Computed values

According to r²SCAN+rVV10, a-Hf0.71Ta0.29O2.145 (remark: a learned potential made the glass) has a density of 9.100 g/cm³, a Young's modulus of 142 GPa, a mean coordination of the cations of 6.39, a mean bond length of 2.074 Å and a formation energy of -3.51 eV/atom.

According to DFT (r2SCAN), amorphous aluminum zirconium oxynitride (Zr/(Al+Zr) = 0.13, N/(N+O) = 0.41) (remark: a learned potential made the glass) has a static dielectric constant of 11.3.